Calculated properties

a-SiO2 with 4.1 OH/nm², reaction OH* + MeSO3H → O3SMe* + H2O (surface group's replacement), lateral cell area of 1.45 nm² by transition-state theory on HSE06-D3(BJ)//r2SCAN+rVV10 (remark: not checked against measurements; one patch of a glass that a learned potential made) -> log10 of the rate constant of crossing the barrier in s⁻¹ (from the adsorbed state, 400 °C) 4.4
H-covered Ge(001)-2×1, with its top layer of Si, reaction H* + H* → H2(g) (recombinative desorption) with one atom from each of two neighbouring top atoms that aren't dimerised (SiH-H and SiH-H), lateral cell area of 2.56 nm² by transition-state theory on r2SCAN+rVV10 (remark: this method missed its lab check on barriers; a lower path may exist) -> log10 of the rate constant of crossing the barrier in s⁻¹ (300 °C) -7.8, log10 of the rate constant of crossing the barrier in s⁻¹ (400 °C) -4.3, log10 of the rate constant of crossing the barrier in s⁻¹ (500 °C) -1.7
Si(001)-(2×1) with all other surface sites capped by H, reaction Si2H5* + H* → SiH2* + SiH4(g) (elimination from an adsorbed fragment; the group's SiH3 leaves with the other site's H) at neighbouring atoms of two dimers in one row (Si-Si2H5 and Si-H), lateral cell area of 2.36 nm² by transition-state theory on HSE06-D3(BJ)//r2SCAN+rVV10 (remark: not checked against measurements) -> log10 of the rate constant of crossing the barrier in s⁻¹ (400 °C) -4.7, log10 of the rate constant of crossing the barrier in s⁻¹ (600 °C) -0.4, log10 of the rate constant of crossing the barrier in s⁻¹ (800 °C) 2.3, log10 of the rate constant of crossing the barrier in s⁻¹ (1000 °C) 4.1
clean InN(10-10) surface, reaction Ga (adatom) + In (top layer) → Ga (top layer) + In (adatom) (an adatom's exchange into the top layer), lateral cell area of 1.61 nm² by transition-state theory on RPBE//r2SCAN+rVV10 (remark: not checked against measurements) -> log10 of the rate constant of crossing the barrier in s⁻¹ (400 °C) 3.2, log10 of the rate constant of crossing the barrier in s⁻¹ (550 °C) 4.8, log10 of the rate constant of crossing the barrier in s⁻¹ (700 °C) 5.9